Simulation summary

formula & symmetry & system & functional & average electron effective mass [m_e] \\
\hline
MgCdSn2O6 & R3 & +1% biaxial strain in the (0001) plane, other dimensions held & PBEsol & 0.21 \\